Calculated properties

formula  system  method  remark  d_min(Ni–Si), adsorbate Ni to surface Si [Å]  nearest-neighbour distance from adsorbate Ni to surface Ni [Å]  d_min(Cl–Ni), adsorbate Cl to surface Ni [Å]  d_min(Cl–Si), adsorbate Cl to surface Si [Å]  longest nickel-chlorine bond length in the adsorbate [Å]
NiCl2 on Ni/Si-terminated NiSi(111) with 2.6 preadsorbed H atoms/nm²  1.16 nm² surface supercell  rev-vdW-DF2  the layer rearranges into a higher form than its reference, and a lower one may exist; it may split as it lands  2.30  2.52  2.34  2.17  2.38